DFT results

[r2SCAN meta-GGA] La2Pd5Ga (space group I4mm): nearest neighbours (Pd–Ga) = 2.47 Å, nearest neighbours (La–Pd) = 3.03 Å
[r2SCAN meta-GGA] EuCu5In (space group R-3m): nearest neighbours (Cu–Cu) = 2.49 Å, nearest neighbours (Cu–In) = 2.66 Å, nearest neighbours (Eu–Cu) = 2.91 Å
[r2SCAN+rVV10] KOsH2Cl8 (space group P-1): nearest neighbours (H–Cl) = 1.31 Å, nearest neighbours (Os–Cl) = 2.29 Å, nearest neighbours (K–Cl) = 3.32 Å
[r2SCAN meta-GGA] Ni3RuIr3 (space group P63/m): nearest neighbours (Ni–Ir) = 2.53 Å, nearest neighbours (Ru–Ir) = 2.61 Å
[r2SCAN meta-GGA] SrAuGa3 (space group Cmcm): nearest neighbours (Au–Ga) = 2.57 Å, nearest neighbours (Ga–Ga) = 2.63 Å, nearest neighbours (Sr–Ga) = 3.32 Å
[r2SCAN+rVV10] Tl2ErInI6 (space group R3): nearest neighbours (Er–I) = 2.98 Å, nearest neighbours (In–I) = 3.34 Å, nearest neighbours (Tl–I) = 3.46 Å
[r2SCAN+rVV10] LiY2AgTe4 (space group P2/m): nearest neighbours (Ag–Te) = 3.04 Å, nearest neighbours (Li–Te) = 3.04 Å, nearest neighbours (Y–Te) = 3.07 Å
[r2SCAN+rVV10] K2Na2NpS4 (space group C2/m): nearest neighbours (Np–S) = 2.68 Å, nearest neighbours (Na–S) = 2.70 Å, nearest neighbours (K–S) = 3.10 Å
[r2SCAN+rVV10] RbIBr (space group I4/mmm): nearest neighbours (I–I) = 2.82 Å, nearest neighbours (I–Br) = 3.11 Å, nearest neighbours (Rb–Br) = 3.40 Å
[r2SCAN meta-GGA] Ti3Pd5 (space group Cmmm): nearest neighbours (Ti–Pd) = 2.68 Å
[r2SCAN meta-GGA] ScZrRuIn (space group P4mm): nearest neighbours (Sc–Ru) = 2.77 Å, nearest neighbours (Zr–Ru) = 2.81 Å, nearest neighbours (Sc–In) = 3.11 Å
[r2SCAN+U] TlNiPuF6 (space group P-31c): nearest neighbours (Ni–F) = 2.02 Å, nearest neighbours (Pu–F) = 2.30 Å, nearest neighbours (Tl–F) = 2.78 Å
[r2SCAN meta-GGA] CuMnRhSe4 (space group Imma): nearest neighbours (Cu–Se) = 2.38 Å, nearest neighbours (Rh–Se) = 2.50 Å, nearest neighbours (Mn–Se) = 2.51 Å
[r2SCAN meta-GGA] LaPd9In2 (space group P4/mmm): nearest neighbours (Pd–Pd) = 2.79 Å, nearest neighbours (Pd–In) = 2.80 Å, nearest neighbours (La–Pd) = 2.90 Å
[r2SCAN+rVV10] CsGaBiH (space group P3m1): nearest neighbours (Ga–H) = 1.62 Å, nearest neighbours (Ga–Bi) = 2.78 Å, nearest neighbours (Cs–H) = 2.82 Å
[r2SCAN meta-GGA] Sc5NiPt4 (space group P4/mmm): nearest neighbours (Sc–Ni) = 2.77 Å, nearest neighbours (Sc–Pt) = 2.83 Å